Computed values

| crystal | symmetry | system | functional | energy relative to the unstrained cell [meV/atom] | mean in-plane stress, positive in tension [GPa] |
|---|---|---|---|---|---|
| zirconium germanate | I-4m2, No. 119 | +3% biaxial strain in the (110) plane | GGA-PBE | 14.19 | 5.761 |